First-principles data

We ran PBE on LiI3O8 in P-4 and found that its cell volume per atom is 15.7 A^3/atom.